Computed values

a defect of charge +2 consisting of holes self-trapped as a peroxide in an amorphous oxide of indium, gallium and zinc in the atomic ratio 10:1:1 (arithmetic mean over sites at the VB maximum, EC − EF = 0, reference: pristine film) was studied in DD-PBE0 (remark: a learned potential made the glass; not checked against measurements, and a related check on crystals missed), where its E^f (q = +2) equals 2.89 eV.
Within DD-PBE0, N_O in amorphous In-Ga-Zn-O (In:Ga:Zn = 4:1:1) (fourfold-coordinated O site, originally 1.98 Å from Ga, 2.05 Å from Zn, 2.11 and 2.21 Å from two In, Fermi level at the bottom of the conduction band, ½N2 and ½O2 as references) (remark: a learned potential made the glass; not checked against measurements, and a related check on crystals missed; a single hole may be bound too weakly; one site in one model; may include the glass's own relaxation) is found to have an E^f (q = 0) of 5.01 eV.
Zn_Al near the a-Al2O3/a-InGaZn4O7 interface (2.1 Å into the amorphous Al2O3 from interface 1, at a site bonded to 4 O, Fermi level at the VBM of amorphous InGaZn4O7, against hcp Zn and fcc Al) was studied in HSE06 hybrid DFT (remark: one site in one model; a hybrid's energy for a metal is a doubtful reference; not checked against measurements), where its defect formation energy E_f for q = -1 equals 6.26 eV.
Within RPBE//rev-vdW-DF2, BH2/Co(0001) (remark: the same calculation in rev-vdW-DF2 missed its lab check) is found to have an E_form using BH3 gas and H2 gas as references of -1.23 eV.
Within HSE06 hybrid DFT, interstitial hydrogen near the interface between amorphous SiO2 and amorphous InGaZnO4 in model 2 (z = 0.9 Å into a-SiO2 (z = 0 at interface 2), nearest bonded atoms 1 O at q = +1 and 1 Zn at q = -1, εF = ε_VBM of a-InGaZnO4, μ set by molecular H2) (remark: one site in one model; not checked against measurements) is found to have a defect formation energy E_f for q = 0 of 2.25 eV and a defect formation energy E_f for q = -1 of 3.86 eV.
N_O in amorphous In-Ga-Zn-O (In:Ga:Zn = 3:1:1) (n-type limit (EF at the CBM), ½N2 and ½O2 reservoirs, O site with pre-defect bonds Zn–O 1.96, 2.06, 2.14 Å and In–O 2.08 Å) was studied in HSE06 (relaxed in HSE06) (remark: a learned potential made the glass; not checked against measurements, and a related check on crystals missed; one site in one model), where its E^f (q = +1) equals 4.81 eV, its E^f (q = 0) equals 4.30 eV and its E^f (q = -1) equals 4.16 eV.
Within RPBE//rev-vdW-DF2, NH2 adsorbed on Ru(0001) precovered with 1.9 chd per nm² (1.59 nm² cell, chd: 1,3-cyclohexadiene) (remark: the same calculation in rev-vdW-DF2 missed its lab check on clean surfaces) is found to have an E_form using NH3 gas and H2 gas as references of 0.00 eV.
Within DD-PBE0, O_i defect in amorphous In-Ga-Zn oxide, cation ratio In:Ga:Zn = 1:3:2 (εF at the CBM, chemical potential from ½O2, site with a peroxo group for q = 0, binding Ga (1.89 Å) and In (2.13 Å) through one O, Ga (1.93 Å) and In (2.55 Å) through the other) (remark: a learned potential made the glass; not checked against measurements, and a related check on crystals missed; one site in one model) is found to have an E^f (q = 0) of 1.09 eV and an E^f (q = -2) of -2.32 eV.
cyclo[CCHCHCHCH] adsorbed on Ni/Si-terminated NiSi(111) precovered with 13.0 Si per nm² (1.16 nm² cell) was studied in RPBE//rev-vdW-DF2 (remark: the same calculation in rev-vdW-DF2 missed its lab check on clean surfaces), where its E_form using CH4 gas and H2 gas as references equals 6.92 eV and its ΔE_ads relative to the clean surface (positive = weaker adsorption) equals 0.32 eV.
Within RPBE//rev-vdW-DF2, MoO2(NH3)Cl2/β-Mo2N(001) (mixed Mo/N termination) (remark: the same calculation in rev-vdW-DF2 missed its lab check) is found to have a formation energy relative to Mo(s), HCl(g), NH3(g), H2O(g) and H2(g) of -5.02 eV.
Within optB88-vdW//rev-vdW-DF2, the EtCp-covered Rh(111) surface (2.5 ligands/nm²) with one H adatom added (supercell area of 1.57 nm²) (remark: the same calculation in rev-vdW-DF2 missed its lab check on clean surfaces) is found to have a formation energy E_f with respect to gaseous H2 of -0.34 eV.
Within HSE06 hybrid DFT, oxygen vacancy (V_O) close to the interface between amorphous HfO2 and amorphous InGaZnO4 (distance to interface 1 = 1.8 Å, in a-HfO2, Hf coordination number 3, EF − E_VBM(a-InGaZnO4) = 0, μ from the O2 molecule) (remark: one site in one model; a lower structure may be missing; not checked against measurements) is found to have a defect formation energy E_f for q = +2 of -2.00 eV.
Within RPBE//rev-vdW-DF2, Ta(CO)4/ε-TaN(10-11) (N-terminated surface) (remark: the same calculation in rev-vdW-DF2 missed its lab check) is found to have a formation energy ΔEf with respect to solid tantalum and gaseous CH4, H2O and H2 of 5.55 eV.
an interstitial O2 molecule in amorphous Ga2O3 (at a site beside a void where it rests at charge 0 as a triplet O2 molecule, with O bonded to no metal, and O bonded to no metal, Fermi level at the conduction band minimum, against O2 gas) was studied in HSE06 hybrid DFT (remark: a learned potential made the glass; not checked against measurements, and a related check on crystals missed; without dispersion; one site in one model), where its E^f (q = 0) equals 1.78 eV, its E^f (q = -1) equals 0.74 eV and its E^f (q = -2) equals -0.84 eV.
Within RPBE//rev-vdW-DF2, SiBr2N(CH3)2(ads) on the mixed Sc–Si termination of ScSi(010) (unit cell edges c < a < b) (remark: the same calculation in rev-vdW-DF2 missed its lab check; some starts fell apart, so it may be short-lived) is found to have a formation energy against CH4(g), NH3(g), SiH4(g), HBr(g) and H2(g) of -0.29 eV.
Within RPBE//rev-vdW-DF2, CNH2 adsorbed on Al-terminated Al3Ta(110) (remark: the same calculation in rev-vdW-DF2 missed its lab check) is found to have an E_f [CH4(g)/NH3(g)/H2(g) reference] of 2.75 eV.